DFT results

Sn2Zr2S7Se (space group P3m1) was studied in HSE06+D3(BJ), where its theoretical band gap equals 1.2 eV.
monoclinic Zr2TaS5Te (space group Cm, #8) was studied in r2SCAN+D3(BJ), where its minimum first-shell distance around Te equals 2.884 Å and its longest Te bond length in the first coordination shell equals 2.896 Å.
Within PBEsol+SOC, cubic Nb4Mn4Ni4Al3Ga (space group P-43m, #215) is found to have a density of states N(E) averaged over approximately E_F ± 0.4 eV of 0.845 states/eV per atom.
trigonal W3ZrS7Te (space group P3m1, #156) (+0.8% biaxial strain parallel to (0001)) was studied in HSE06+D3(BJ), where its density of states N(E) averaged over approximately E_F ± 0.4 eV equals 0.112 states/eV per atom.